Calculated properties

r²SCAN predicts that a neutral missing Ag atom (site 1 of 4) in Ag5Al3 (P-4m2, No. 115) (32-atom host supercell, Ag-rich regime) has a formation energy E_f of 0.7 eV.